Simulation summary

crystal  system  method  electron work function [eV]
(110) NbRuSb half-Heusler surface  10.9 Å slab  revPBE  3.78
(001) orthorhombic Ti$_3$Sn surface  7.1 Å slab  DFT-PBE  4.20